compound	case	theory	remark	Bader charge of Pd (at rest) [e]	Bader volume of Pd (at rest) [Å³]	magnetic moment of Pd (at rest) [μB]	distance from Pd to its nearest atom (at rest) [Å]
interstitial Pd in amorphous TaB₂	largest-void insertion with ionic relaxation, mean of the per-site values	r²SCAN	a learned potential made the glass	-0.54	14.5	0	2.08